BaFInSi (P4/nmm) was studied in DFT (r2SCAN), where its density of states within about 0.2 eV of the Fermi level equals 0.100 states/eV per atom.

Au6SnTi (C2/m) (ε_biax = +0.75% in the (001) plane) was studied in DFT (r2SCAN), where its density of states within about 0.2 eV of the Fermi level equals 0.471 states/eV per atom, its energy relative to the unstrained cell equals 0.464 meV/atom and its mean in-plane stress, positive in tension equals 0.642 GPa.

Within LDA (VWN), Co3IrNi2 (P2/m) is found to have a density of states within about 0.2 eV of the Fermi level of 1.282 states/eV per atom, a spin polarisation near the Fermi level of -50.45 % and a largest spin moment on one atom of 1.642 μB.

Within SOGGA, rhombohedral FOSm is found to have a density of states within about 0.2 eV of the Fermi level of 2.140 states/eV per atom, a spin polarisation near the Fermi level of 100 % and a largest spin moment on one atom of 4.997 μB.

Within DFT (LDA), CaFeMgO6Sr (F-43m) is found to have a density of states within about 0.2 eV of the Fermi level of 0.358 states/eV per atom, a spin polarisation near the Fermi level of -76.18 % and a largest spin moment on one atom of 2.237 μB.

Within r2SCAN-L, NbNi2Zn3 (P4/mmm) is found to have a density of states within about 0.2 eV of the Fermi level of 0.519 states/eV per atom.

Within hybrid DFT (HSE06), AsIn4N2Sb (Pmm2) is found to have a density of states within about 0.2 eV of the Fermi level of 0.106 states/eV per atom.

Within r2SCAN+SOC, AgAu3In3Sb2 (I-4m2) is found to have a density of states within about 0.2 eV of the Fermi level of 0.284 states/eV per atom.

Within DFT (r2SCAN), FeNbTa2Zr2 (C2/m) (remark: doubtful: the average over energy may be far from the value at the Fermi level itself, and can even change the other way) is found to have a density of states within about 0.2 eV of the Fermi level of 0.809 states/eV per atom.

MgRu4Ti3 (R-3m) (ε_biax = +2% in the (0001) plane) was studied in r2SCAN+SOC, where its density of states within about 0.2 eV of the Fermi level equals 0.594 states/eV per atom, its energy relative to the unstrained cell equals 10.15 meV/atom and its mean in-plane stress, positive in tension equals 5.691 GPa.

Within hybrid DFT (HSE06), AgTiZn2 (Fm-3m) is found to have a density of states within about 0.2 eV of the Fermi level of 0.501 states/eV per atom, a mean Fermi velocity of 4.304 10⁵ m/s, a shear modulus (Hill average) of 42.49 GPa, a Young's modulus (Hill average) of 112.9 GPa, an elastic constant C11 of 136.6 GPa and an elastic constant C12 of 96.17 GPa.

Within OFR2, MnPdY (Pmma) (remark: not the ground state; doubtful) is found to have a density of states within about 0.2 eV of the Fermi level of 0.709 states/eV per atom.

Within r2SCAN+D3(BJ), HfSe4Sn (C2/m) (in the HfSnS4 lattice) (remark: doubtful) is found to have a density of states within about 0.2 eV of the Fermi level of 0.162 states/eV per atom.

Cu2NbRh2W (Imm2) was studied in DFT-PBEsol, where its density of states within about 0.2 eV of the Fermi level equals 0.998 states/eV per atom.

Within AM05, HfNb2N (P4/nmm) (remark: doubtful: the average over energy may be far from the value at the Fermi level itself, and can even change the other way) is found to have a density of states within about 0.2 eV of the Fermi level of 0.792 states/eV per atom.

Within vdW-DF3-opt2, Ni2CuSn4 (R-3m) is found to have a density of states within about 0.2 eV of the Fermi level of 0.380 states/eV per atom.

Within DFT (r2SCAN), In2S (Fmm2) is found to have a density of states within about 0.2 eV of the Fermi level of 0.227 states/eV per atom and a mean Fermi velocity of 6.884 10⁵ m/s.

Mg4NiSc5 (P4/mmm) ([001] axis strained uniaxially by +2%) was studied in OFR2, where its density of states within about 0.2 eV of the Fermi level equals 0.956 states/eV per atom.

TaW4Mo5 (P4/mmm) was studied in DFT (r2SCAN) (remark: doubtful: the k-mesh, or the interpolation on it, may be too coarse), where its density of states within about 0.2 eV of the Fermi level equals 0.572 states/eV per atom.

Within N12, NSnTi2 (P63/mmc) (ε_biax = +1% in the (0001) plane) is found to have a density of states within about 0.2 eV of the Fermi level of 0.712 states/eV per atom, an energy relative to the unstrained cell of 2.139 meV/atom and a mean in-plane stress, positive in tension of 2.864 GPa.

Within DFT-PBEsol, CdPb2SSe2 (I4mm) (ε_biax = +0.8% in the (001) plane) is found to have a density of states within about 0.2 eV of the Fermi level of 0.080 states/eV per atom, an energy relative to the unstrained cell of 1.147 meV/atom and a mean in-plane stress, positive in tension of 1.004 GPa.

Within DFT (LDA), Cd3HgS4 (Pm-3m) is found to have a density of states within about 0.2 eV of the Fermi level of 0.165 states/eV per atom.

Within DFT (r2SCAN), CrPt6Y (P4/mmm) is found to have a density of states within about 0.2 eV of the Fermi level of 1.076 states/eV per atom, a spin polarisation near the Fermi level of 40.20 %, a largest spin moment on one atom of 3.292 μB and an orbital moment of the most magnetic element of 0.095 μB.

Mg4AuCu2Al (C2/m) was studied in DFT (r2SCAN), where its density of states within about 0.2 eV of the Fermi level equals 0.266 states/eV per atom.